Simulation summary

Al(N(CH3)2)(Me-amd) adsorbed on Al/Cu-terminated η2-CuAl(001) (axes b < c < a), Me-amd: N,N'-dimethylacetamidinate; optB88-vdW//rev-vdW-DF2 (remark: the same calculation in rev-vdW-DF2 missed its lab check); reaction energy to form it from solid aluminum and gaseous CH4, NH3 and H2 2.51 eV
Sn replacing Zn near the interface of an amorphous Al2O3 layer on amorphous InGaZn4O7, 3.7 Å into the amorphous InGaZn4O7 from interface 2, at a site bonded to 5 O, Fermi level at the VBM of amorphous InGaZn4O7, against grey Sn and hcp Zn; HSE06 (remark: one site in one model; a hybrid's energy for a metal is a doubtful reference; not checked against measurements); defect formation energy E_f for q = +2 -4.31 eV
interstitial Ga near the interface of amorphous HfO2 on amorphous InGaZn4O7, 1.0 Å into the amorphous InGaZn4O7 from interface 2, bonded to 5 O at charge +3, Fermi level at the VBM of amorphous InGaZn4O7, against α-Ga; HSE06 (remark: one site in one model; includes a wider rearrangement of the stack; the defect moves or rebonds away from this site; not converged with the cell's size; a hybrid's energy for a metal is a doubtful reference; not checked against measurements); defect formation energy E_f for q = +3 -9.76 eV
V_Si near the SiO2/4H-SiC(11-20) interface, 0.7 Å into the 4H-SiC from interface 2, at a site bonded to 3 C + 1 O, Fermi level at the VBM of 4H-SiC, against Si; HISS (remark: one site in one model; the defect moves or rebonds away from this site; includes a wider rearrangement of the stack; its rebonding leaves an atom further out short of a bond; not checked against measurements); defect formation energy E_f for q = -1 6.85 eV
CH2C(C)NCCHN on Co/Si-terminated CoSi2(110); r2SCAN+rVV10//rev-vdW-DF2 (remark: the same calculation in rev-vdW-DF2 missed its lab check); energy of formation from CH4(g), NH3(g) and H2(g) 8.25 eV
atom of molybdenum bound to the silicon-terminated (110) face of Mo3Si already covered with 5.9 oxygen atoms per square nanometer, slab area 1.35 × 10⁻¹⁴ cm² per cell; r2SCAN+rVV10//rev-vdW-DF2 (remark: the same calculation in rev-vdW-DF2 missed its lab check on clean surfaces; the layer rearranges into a higher form than its reference, and a lower one may exist); formation energy against Mo(s) 0.97 eV; change in E_ads with respect to the pristine surface (positive = less strongly bound) -0.29 eV
Ir(C2H4)2Cp adsorbed on Ir(211); optB88-vdW//rev-vdW-DF2 (remark: the same calculation in rev-vdW-DF2 missed its lab check; an adsorbate's ring lies on the surface, and has nearly left its metal; some starts fell apart, so it may be short-lived); formation energy (against Ir(C2H4)2Cp(g)) -4.73 eV; energy of formation from Ir(s), CH4(g) and H2(g) 6.02 eV
interstitial H near the GeO2/Ge(111) interface, 1.2 Å into the amorphous GeO2 from interface 1, bonded to 1 O at charge +1, bonded to 1 O at charge -1, Fermi level at the VBM of Ge, against H2 molecules; r2SCAN (remark: one site in one model; the H stays a proton, with its electrons on the stack's own atoms; not checked against measurements); defect formation energy E_f for q = 0 0.52 eV; defect formation energy E_f for q = -1 0.73 eV